Calculated properties

Within GGA-PBE, Ag2ClBr (Imma) (+1.2% biaxial strain in the (001) plane) is found to have an a-axis length of 8.201 Å, a length of lattice vector b of 11.61 Å, a c of 7.957 Å, a density ρ of 5.806 g/cm3, an average distance from each atom to its closest neighbor of 2.847 Å and a shortest center-to-vertex distance in the Ag coordination polyhedron of 2.817 Å. Within LDA, intermetallic Tl3Mg (P63/mmc) (-3% uniaxial strain along [11-20]) (remark: doubtful) is found to have an electronic density of states near the Fermi level (within about 0.2 eV) of 0.467 states/eV per atom. Within PET-OMAD-S+D3(BJ) (machine-learned potential), Al4Se3S (P3m1) is found to have a V/N of 22.5 A^3/atom. Within GGA-PBEsol, SiSn (R3m) is found to have an enthalpy of formation of 0.14 eV per atom.